Simulation summary

When Er2GaS (Cmcm, #63) is calculated with r2SCAN+rVV10, the volumetric mass density is 8.53 g/cc, the energy relative to competing phases is -2 meV atom⁻¹ and the Fermi-level density of states is 0.36 per eV per atom.
When Ta3Te4 (P6_3/m, #176) is calculated with r2SCAN, the resistivity ρ at 300 K is 253.2 uOhm cm.
We ran at 0 K, r2SCAN+rVV10 on SrCa3Sn4O12 (Pm, #6) and found that its largest component of the clamped Pockels tensor is 0.27 pm/V, its maximum clamped electro-optic figure of merit n³r is 2.1 pm/V and its clamped (n³r/ε)_max with ε along the field is 0.15 pm/V.
We ran perturbation theory (r2SCAN) on ordered CdSe0.2S0.8 (I-4, #82) (temperature: 600, bands: hse06, carriers: holes, doping: 19) and found that its ε_∞ (AMSET input) is 5.7.